Calculated properties

DD-PBE0 on HSE06 geometries gives Zn on Si's site next to a vacancy of Si in diamond cubic Si [Fd-3m] (charge -1, spin 1/2, about Cs symmetry, nucleus: Si with 3 Si at 2.36 to 2.39 Å and 1 Zn at 2.78 Å, with the most spin) (remark: the isotropic part lacks core polarization) a Fermi-contact hyperfine coupling a for silicon-29 of -239 MHz and an axial spin-dipolar term b of the ²⁹Si A-tensor (A∥ = a_iso + 2b) of -19.9 MHz.
transition-state theory on r²SCAN+rVV10 gives the reaction Ru(EtCp)(dmpd) → Ru(EtCp)* + dmpd* (Ru(EtCp)(dmpd) = (2,4-dimethylpentadienyl)(ethylcyclopentadienyl)ruthenium) at a full inhibitor layer of acetylacetone (enol) (bound by Hacac → C5H7O2* + ½ H2; 3.4 per nm²) on bare TiN(100) surface (at a gas pressure of 10 Pa, in a 1.78 nm² simulation cell) (remark: not checked against measurements; a surface atom is drawn up, over an unknown barrier; from a constrained structure, not a true saddle; its electronic state is in doubt; the final products' energy is unknown; with estimated vibrations) a log₁₀ of the net reaction rate per surface site (s⁻¹) at 150 °C, side reactions ignored of -80.2, a log₁₀ of the net reaction rate per surface site (s⁻¹) at 250 °C, side reactions ignored of -65.2 and a log₁₀ of the net reaction rate per surface site (s⁻¹) at 350 °C, side reactions ignored of -54.9.
transition-state theory on rev-vdW-DF2//r²SCAN+rVV10 predicts that H2 adsorbed on a full inhibitor layer of hexanethiol (bound by HexSH → C6H13* + S* + ½ H2; 2.6 per nm²) on Mo(110) (clean surface) (at a gas pressure of 10 Pa, in a 1.54 nm² simulation cell) (remark: r2SCAN+rVV10 missed its lab check on layers' densities and losses) has a log10 of the equilibrium fractional coverage by the intact molecule at 250 °C, ignoring reactions of -7.1.
HSE06 on r²SCAN geometries gives an O atom (bonded to 1 In, 1 Ga and 1 Zn; 3.47 Å from the defect) at interstitial H (charge -1; as H on metal; nearest metals Ga at 1.6 Å, Zn at 3.1 Å, Zn at 3.2 Å, Ga at 3.2 Å and Zn at 3.3 Å) in a-InGaZnO₄ (low density, 5.24 g/cc) (remark: such values missed their lab check; a learned potential made the glass; usually not the lowest form at this charge) a nuclear quadrupole coupling constant C_Q of ¹⁷O of 5.61 MHz.
r2SCAN meta-GGA gives N-doped amorphous In-Zn-O (one N_O, In:Zn = 1:1) (O site originally coordinated by three Zn at 1.92, 1.96 and 2.04 Å and one In at 2.21 Å) (remark: a learned potential made the glass; not checked against measurements, and a related check on crystals missed; the RPA puts such levels lower in energy; one site in one model; includes a lasting rearrangement of the glass; in a larger cell the conduction band may take its electrons) a transition level (+1/−1) below E_c of 0.03 eV.
r²SCAN-D4//ωB97X-D3(BJ) gives the gas-phase dissociative ionization e⁻ + SiH2(NHtBu) → SiH2 + NHtBu⁺ (rearranged) + 2 e⁻ (remark: not checked against measurements) a thermochemical threshold at 0 K of 8.41 eV.
LAK on r²SCAN geometries gives an O atom (bonded to 2 In and 1 Ga; 3.60 Å from the defect) at an O vacancy (charge 0; the missing O was bonded to 1 Ga and 2 Zn; nearest metals Ga at 1.6 Å, Zn at 1.7 Å, Zn at 1.8 Å, In at 3.0 Å and Ga at 3.4 Å) in a-InGaZnO (In:Ga:Zn = 5:1:3) (remark: such values missed their lab check; a learned potential made the glass; the sign means little, as η is near 1) a nuclear quadrupole coupling constant C_Q of ¹⁷O of -4.25 MHz.
rev-vdW-DF2//r²SCAN+rVV10 predicts that the reaction Hf* + 4 Cl* + 3 H2(g) → Hf vacancy + HfH3Cl(g) + 3 HCl(g) at a top Hf atom (originally bonded to 4 O and 3 Cl) on chlorinated monoclinic HfO₂(1̄11) surface at a Cl coverage of 9.2 nm⁻² (periodic surface cell, 1.31 nm² in area) (remark: r2SCAN+rVV10 missed its lab check on which materials etch; includes the strain of a crowded layer; may include a rearrangement of the surface) has an overall energy of reaction per atom etched of 7.09 eV.
HSE06 on r²SCAN geometries predicts that a Ga atom (neighbours O at 1.80, 1.82, 1.88 and 2.00 Å; nearest metal Ga at 2.68 Å; 2.4 Å from the defect) at an O vacancy (charge +1; the missing O was bonded to 3 Ga; nearest metals Ga at 1.7 Å, Ga at 2.4 Å, Zn at 3.3 Å, Zn at 3.4 Å and Ga at 3.5 Å) in a-GaZnO (Ga:Zn = 2:1) (remark: a learned potential made the glass; this form is never the stable one in HSE06) has a N_s↑ − N_s↓ in the atom's PAW sphere of 0.003 electrons, a p-projected spin density integrated over the atomic PAW sphere of 0.011 electrons and a d-projected spin population within the atomic PAW sphere of 0.009 electrons.
scalar-relativistic LDA gives a neutral Ni atom interacting with a neutral Zn atom in vacuum (lowest potential curve found, separated-atom asymptote set to zero) (remark: not checked against measurements) an energy relative to the separated atoms at R = 1.2 Å of 32.13 eV, an energy relative to the separated atoms at R = 1.3 Å of 18.99 eV, an energy relative to the separated atoms at R = 1.4 Å of 10.90 eV, an energy relative to the separated atoms at R = 1.5 Å of 5.881 eV, an energy relative to the separated atoms at R = 1.6 Å of 2.785 eV and an energy relative to the separated atoms at R = 1.8 Å of -0.194 eV.
r²SCAN+rVV10 gives tetrakis(dimethylamido)molybdenum adsorbed on Cu2O(100) with 5.6 bridging OH per nm² (a model of copper's native oxide) (1.43 nm² cell) a dipole moment change per cell upon adsorption (positive end outward = positive) of 0.38 e Å, a zero-point vibrational energy correction to E_ads of 0.01 eV and a molar entropy of adsorption (harmonic) at 250 °C and 1 bar of -195 J/(mol K).
transition-state theory on r²SCAN+rVV10 gives the reaction CH3* + H* → CH4(g) (recombinative desorption) at two neighbouring top atoms (Ga-CH3 and Ga-H) on otherwise H-covered GaN(0001), strained by −1.5% in its plane (H on three top atoms in four, 1.02 nm² cell) (remark: this method missed its lab check on barriers) a lg(k/s⁻¹) at 700 °C of 0.0, a lg(k/s⁻¹) at 900 °C of 2.2 and a lg(k/s⁻¹) at 1100 °C of 3.8.
r²SCAN+rVV10 gives the reaction Mo(CO)6 → Mo(CO)5* + CO at a full inhibitor layer of butylamine (bound by BuNH2 + OH* → C4H10N* + H2O; 3.6 per nm²) on amorphous Al₂O₃ surface bearing 7.2 OH groups per nm² (1.11 nm² of surface per supercell) (remark: an unconfirmed saddle; one patch of a glass that a learned potential made; the slab has a lower form) a reacting Mo–O bond distance at the saddle point of 2.79 Å and a reacting Mo–C bond distance at the saddle point of 2.91 Å.
r²SCAN+rVV10//rev-vdW-DF2 gives the reaction TiCpCl3* + Al(CH3)3* → Al(CH3)3Cl* + TiCpCl2* on Al-terminated γ-TiAl(110) (remark: the same calculation in rev-vdW-DF2 missed its lab check; the energy of spin polarization is rev-vdW-DF2's; only an estimate, as no saddle converged; the slab's lower magnetic state isn't used) an activation barrier with respect to the separately adsorbed reactants of 0.31 eV.
HSE06 on r²SCAN geometries gives an O atom (bonded to 4 In; to 5 In without the defect; 2.92 Å from the defect) at interstitial H (charge -1; as a hydroxyl; nearest metals In at 2.4 Å, In at 2.6 Å, In at 2.7 Å, In at 2.8 Å and Ga at 3.1 Å) in amorphous In-Ga oxide (In:Ga = 2:1) (remark: such values missed their lab check; a learned potential made the glass; metals trap two of the electrons, and in HSE06 such forms are almost never as stable as charge +1) a nuclear quadrupole coupling constant C_Q of ¹⁷O of -2.70 MHz.
GGA-PBEsol predicts that the band of the rock of CH3 bonded to C (2 modes per cell) at the reacting site before the step Et* + H* → C2H6 (earlier: C2H6 dissociates at a bond to H) on bare ruthenium (0001) substrate (computational cell 1.0 nm² in area) (remark: not checked against measurements) has an out-of-plane IR intensity per cell of 1.1 km/mol.
ωB97X-D3(BJ) gives gaseous iPr-amd (name: the neutral radical of the N,N'-diisopropylacetamidinato ligand) a lowest CH₃ Hirshfeld group charge of 0.02 e, a most positive CH₃ group charge (Hirshfeld) of 0.04 e, a Hirshfeld charge q of the C atom without C–H bonds of 0.09 e, a Hirshfeld partial charge on each nitrogen atom of -0.14 e, a Hirshfeld charge per CH group of 0.04 e and a Hirshfeld spin population per CH₃ group (minimum value) of -0.02.
r²SCAN-D4//ωB97X-D3(BJ) predicts that the gas-phase dissociative ionization e⁻ + InF3(SMe2) → InF3⁺ + Me2S + 2 e⁻ (remark: not checked against measurements) has a thermochemical threshold at 0 K of 13.92 eV.
r2SCAN meta-GGA predicts that diffusion of the Si vacancy along the (131) twin boundary in C54 TiSi2 (in the a<b<c setting) (remark: not checked against measurements) has an E_segr vs the same defect in bulk TiSi₂ (<0 = bound) of -1.29 eV.
RPBE predicts that NH₃ on clean Ag(111) (undissociated, 0.87 molecules/nm²) (remark: the same calculation in r2SCAN+rVV10 missed its lab check) has a ΔE_ads (negative means binding) of -0.15 eV.
transition-state theory on r²SCAN+rVV10 gives the reaction Mo(cht)(CO)3 → C10H7MoO3* + H* (by C-H scission; Mo(cht)(CO)3 = tricarbonyl(cycloheptatriene)molybdenum) on Cu(111) (clean surface) (at a gas pressure of 10 Pa, in a 0.88 nm² simulation cell) (remark: this method missed its lab check on sticking probabilities; assumes that the H is carried off; crowded by its periodic images; the adsorbed molecule has a nearly broken bond) a log₁₀ of the net reaction rate per surface site (s⁻¹) at 150 °C, side reactions ignored of 4.2, a log₁₀ of the net reaction rate per surface site (s⁻¹) at 250 °C, side reactions ignored of 4.1, a log₁₀ of the net reaction rate per surface site (s⁻¹) at 350 °C, side reactions ignored of 4.1 and a log₁₀ of the net reaction rate per surface site (s⁻¹) at 450 °C, side reactions ignored of 4.0.
r2SCAN meta-GGA predicts that a complex of N replacing O and N replacing O (N(O)–N(O)) in bixbyite In₂O₃ [Ia3̄, cubic] (lowest-energy configuration for each charge state) (remark: the supercell may bias an open shell's anisotropy; not checked against measurements) has a biaxial strain coefficient of the defect formation energy ((001) plane, tensile positive), lowest value over all orientations, charge state +2, Fermi energy at the valence-band edge of -143 meV/%, a maximum dE_f/dε over defect orientations for biaxial tensile strain in the (001) plane, q = +2, E_F at the VBM of 22 meV/%, a lowest slope of formation energy vs. tensile strain among defect orientations, uniaxial stress along [110], charge +2, Fermi level at the valence band maximum of -49 meV/% and a strain coefficient of the formation energy (tension positive) for uniaxial loading along [110] with free lateral relaxation, most positive over orientations, charge +2, Fermi level at E_V of 37 meV/%.
r2SCAN meta-GGA gives a primary knock-on oxygen atom in SiO₂ (α-quartz phase, one run, 17.2 eV primary knock-on atom with 2 bonds to Si, 180 atoms, T = 0 K, initial velocity along [1 -0.75 -0.25 0.2] at 66° to one of its bond vectors, aimed 1.4 Å off the O atom 3.0 Å ahead) (remark: not checked against measurements; may be off, as a trajectory didn't conserve energy well) a max. PE over trajectory frames (perfect lattice taken as zero) of 13.97 eV.
harmonic transition-state theory on optB88-vdW//rev-vdW-DF2 gives the reaction MoNCl* → MoN* + Cl* on Mo/N-terminated β-Mo2N(001) (remark: the same calculation in rev-vdW-DF2 missed its lab check on barriers; the saddle has no imaginary mode on a rigid slab) a log10(k_f/s⁻¹) at 200 °C of 5.1, a log10(k_f/s⁻¹) at 300 °C of 6.4, a log10(k_f/s⁻¹) at 400 °C of 7.3 and a base-10 logarithm of the per-site reverse rate constant in s⁻¹ at 300 °C and unit coverages of 11.4.
ωB97M-V//ωB97X-D3(BJ) gives gaseous Nb(SiH3)F4 (name: tetrafluoro(silyl)niobium) a Nb 4d component of the MO hosting the attached electron after geometry relaxation of the anion of 74 %, a F 2p component of the MO hosting the attached electron after geometry relaxation of the anion of 16 %, a contribution from outside the free atoms' occupied shells to the extra electron's orbital in the optimised anion of 7 % and a root-mean-square radius of the excess electron's orbital at the optimized anion geometry of 1.4 Å.
PBE0-D3(BJ) gives the gas-phase reaction MoCl4(PMe3)2 + NH3 → MoCl3(NH2)(PMe3)2 + HCl an imaginary frequency of the transition state (absolute value) of 115 cm⁻¹, a d_TS(N-H), breaking bond of 1.625 Å, a d_TS(Mo-Cl), breaking bond of 4.210 Å, a R_TS(Cl-H) for bond formation of 1.373 Å and a R_TS(Mo-N) for bond formation of 2.000 Å.
HSE06 ΔSCF on r²SCAN+rVV10 geometries gives a surface Zr atom (bonded to 7 O; 1.5 Å below the surface's top heavy atom; one of 4 alike) of OH-terminated m-ZrO₂(001) (7.5 bridging OH nm⁻²) (remark: its lab check passed, but had no case like this; less sure for a transition metal in a compound) a Zr 3d5/2 core-level shift with respect to the substrate line of 0.13 eV.
harmonic transition-state theory on optB88-vdW//rev-vdW-DF2 predicts that Rh–ring bond cleavage in adsorbed Rh(cyclo[CCH₂CH₂CHCHCH₂CH₂CH]) on Rh(211), giving Rh* and cyclo[CCH₂CH₂CHCHCH₂CH₂CH]* (remark: the same calculation in rev-vdW-DF2 missed its lab check on barriers; DFT didn't follow the whole path; the saddle is mainly another motion than the bond's breaking) has a log10(k_f/s⁻¹) at 200 °C of -2.7, a log10(k_f/s⁻¹) at 300 °C of 0.0, a log10(k_f/s⁻¹) at 400 °C of 1.9 and a base-10 logarithm of the per-site reverse rate constant in s⁻¹ at 300 °C and unit coverages of 1.9.
B2GP-PLYP-D3(BJ)//ωB97X-D3(BJ) gives the gas-phase dissociation n-C3F7OCF=CF2 → CF2CFOCF2CF2 + CF3 (parent molecule: perfluoro(propyl vinyl ether)) (remark: not checked against measurements) a bond strength (BDE, 0 K) of 3.79 eV.
r²SCAN-D4//ωB97X-D3(BJ) predicts that the gas-phase DEA reaction HfCl₂(NH₂)₂ + e⁻ → HfCl(NH₂)₂⁻ + Cl (remark: not checked against measurements) has a thermochemical threshold at 0 K of 4.97 eV.
transition-state theory on ωB97M(2)//PBE0-D3(BJ) predicts that the gas-phase reaction In(NEtMe)3 + H2O → In(NEtMe)2(OH) + HNEtMe (remark: not checked against measurements; the saddle lies below the separated products; the reactants first form a complex; the barrier from the reactants' complex may be much higher) has a log10 k_eff (s⁻¹) per molecule at 100 Pa co-reactant pressure and 200 °C of 6.9, a log10 k_eff (s⁻¹) per molecule at 100 Pa co-reactant pressure and 300 °C of 6.0 and a log10 k_eff (s⁻¹) per molecule at 100 Pa co-reactant pressure and 400 °C of 5.4.
PBEsol on HSE06 geometries predicts that a complex of C replacing Si and Al replacing Si (C(Si)–Al(Si)) in beta-Si₃N₄ (charge 0, spin 1/2, about C1 symmetry, nucleus: Si with 4 N at 1.72 to 1.74 Å, 1.72 Å from the atom with the most spin, the higher in isotropic coupling's size of 2 such) (remark: the isotropic part lacks core polarization) has a Fermi-contact hyperfine coupling a for silicon-29 of 24.2 MHz and an axial spin-dipolar term b of the ²⁹Si A-tensor (A∥ = a_iso + 2b) of 0.76 MHz.